First-principles data

At the DFT (PBEsol) level, Sn₂InN [P6₃/mmc] shows an average DOS within approximately ±0.2 eV of the Fermi level of 0.362 states/eV per atom.

At the DFT (r2SCAN) level, GeSiCSn [P3m1] shows an average DOS within approximately ±0.2 eV of the Fermi level of 0.036 states/eV per atom.

At the DFT (r2SCAN) level, SrNbBiS₆ [P312] shows an average DOS within approximately ±0.2 eV of the Fermi level of 0.412 states/eV per atom.

According to RPBE, RuNi₂Cd [Fm3̄m] has an average DOS within approximately ±0.2 eV of the Fermi level of 1.419 states/eV per atom, an average band velocity magnitude at EF of 1.831 10⁵ m/s, a DOS spin polarization near EF of -61.62 % and a largest on-site spin moment of 1.423 μB.

At the DFT (PBEsol) level, In₂CTe [R3̄m] (under 1.5 GPa pressure) shows an average DOS within approximately ±0.2 eV of the Fermi level of 0.339 states/eV per atom and an average band velocity magnitude at EF of 8.026 10⁵ m/s.

According to DFT (PBEsol), Bi₂Sb₂P₃Cl₃ [Cm] has an average DOS within approximately ±0.2 eV of the Fermi level of 0.285 states/eV per atom.

According to DFT (LDA), RbN2 [I4/mmm] (+1.5% biaxial strain in the (100) plane, other dimensions held) has an average DOS within approximately ±0.2 eV of the Fermi level of 0.575 states/eV per atom, an average band velocity magnitude at EF of 3.790 10⁵ m/s, an energy difference ΔE with respect to the unstrained lattice of 2.400 meV/atom and an average in-plane stress (σxx + σyy)/2 (tensile > 0) of 1.121 GPa.

At the DFT (PBE) level, LaTaFe₄Si₄ [C2/m] shows an average DOS within approximately ±0.2 eV of the Fermi level of 0.837 states/eV per atom.

At the r2SCAN+rVV10 level, europium(II) telluride [Fm3̄m] (remark: doubtful) shows an average DOS within approximately ±0.2 eV of the Fermi level of 0.436 states/eV per atom and a DOS spin polarization near EF of 90.54 %.

At the DFT (PBEsol) level, TaPbS₂ [P6₃/mmc] (remark: doubtful) shows an average DOS within approximately ±0.2 eV of the Fermi level of 0.386 states/eV per atom.

According to LAK, cobalt aluminide [R3̄m] (-1% (0001) biaxial strain) has an average DOS within approximately ±0.2 eV of the Fermi level of 0.493 states/eV per atom, an average band velocity magnitude at EF of 4.803 10⁵ m/s, a DOS spin polarization near EF of -41.49 % and a largest on-site spin moment of 1.543 μB.

At the revTPSS level, C15 MgZn2 [Fd-3m] (started as Fd-3m) shows an average DOS within approximately ±0.2 eV of the Fermi level of 0.229 states/eV per atom.